BiMg$_{6}$NSb (F-43m) | DFT (LDA) | volume 19.5 Å³/atom